Ga6PAs4Sb (R3), fixed In6PAs4Sb cell / HSE06 hybrid DFT / theoretical band gap: 0.00 eV
rock-salt AgBr (Fm-3m), +1% biaxial strain in the (111) plane / HSE06 hybrid DFT / theoretical band gap: 2.00 eV [measured: unstrained AgBr (Fm-3m): band gap = 2.7 eV (indirect)]
TiWO5 (Amm2), +2.4% biaxial strain in the (001) plane / DFT (PBEsol) / theoretical band gap: 0.00 eV
barium calcium palladium silicide (BaCaPd2Si2) (Pmm2) / RPBE / theoretical band gap: 0.00 eV